DFT results

Compound	Space group	System	experiment	Method	Remark	Result
Ca3V2O8	C2/m	-	-	r2SCAN+rVV10	-	cell volume per atom 12.7 Å³/atom
HgPdPt2S4 (001) surface	P42/mmc	-	-	DFT (r2SCAN)	-	γ_surf 0.38 J/m2
Sc2In8O11 (130) surface	I4/m	-	-	DFT (r2SCAN)	-	γ_surf 0.92 J/m2
RhPS	Pbca	-	-	r2SCAN+rVV10	-	bulk modulus 174 GPa
Ir3In3Ge4	Im-3m	-	-	DFT (r2SCAN)	-	photon-energy span of the hyperbolic band 0.00 eV; CIELAB chroma 5; CIELAB lightness 68; color coordinate a* 1; b* value -5; lowest of the three principal plasma energies 3.28 eV
4H-SnS2	-	-	SnS2 (P-3m1): formation enthalpy -154 kJ/mol (298 K)	HSE06+D3	-	E_form -0.52 eV/atom
MgB2C (001) surface	Cmcm	-	-	DFT (r2SCAN)	-	γ_surf 1.52 J/m2
Al4BiSb3	R3m	temperature: 300	-	DFT (r2SCAN)	-	largest principal value of the r2SCAN BTE lattice thermal conductivity tensor at 300 K 33.24 W/m-K; directionally averaged lattice thermal conductivity κl at 300 K for a monoisotopic composition (Peierls–Boltzmann equation, r2SCAN) 28.88 W/m-K; relative weight of four-phonon processes in the scattering of heat-conducting phonons at 300 K (r2SCAN Boltzmann transport) 19.5 %; phonon mean free path at 50% cumulative lattice thermal conductivity at 300 K (BTE, r2SCAN) 187.2 nm; κph,a (300 K, r2SCAN BTE) 33.24 W/m-K; b-axis lattice thermal conductivity at 300 K from the Boltzmann transport equation with r2SCAN 33.24 W/m-K
NaBe2Bi2	I4/mmm	-	-	DFT (r2SCAN)	-	shear modulus G 7 GPa; elastic modulus 19 GPa
Cr2SiO5	I41/amd	temperature: 600	-	Boltzmann equation in r2SCAN	without scattering by spins	directionally averaged lattice contribution to the thermal conductivity at 600 K (DFT, r2SCAN) 12.1 W/m-K; κ_lat along the lowest-conductivity axis (T = 600 K, BTE, r²SCAN) 6.67 W/m-K; max/min LTC anisotropy at 600 K (DFT-r2SCAN + BTE) 2.23
MnBe6C2N2	R-3m	-	-	DFT (r2SCAN)	-	largest atomic magnetic moment 4.09 μ_B; magnetisation μ0M 0.00 T; energy advantage of parallel spin alignment over the best alternative arrangement -123 meV per magnetic atom
Y2Sc3Se5	R-3m	-	-	r2SCAN with the coupling to phonons	-	electronic heat capacity coefficient γel (r2SCAN functional) 18.63 mJ/(mol K²)
Cs2VSe3	C2/m	-	-	hybrid DFT (HSE06)	-	theoretical minimum direct energy gap 2.36 eV; theoretical Eg (with SOC) 2.32 eV
Lu3GaN	Pm-3m	-	-	DFT (r2SCAN)	-	magnetic moment 0.00 μB/atom
FeTi6SbO16	Pmmm	-	-	r2SCAN+U	-	theoretical Eg (with SOC) 2.28 eV
Zr5C3N2	I4/mmm	spin-orbit: if heavy	-	phonons alone in r2SCAN, at 300 K	-	phonon contribution to the electrical resistivity at 300 K at the r2SCAN level, with any spin-orbit coupling (SOC) correction included 17.06 μΩ-cm; conduction-electron mean free path at 300 K calculated with r2SCAN plus any correction for spin-orbit interaction 8.8 nm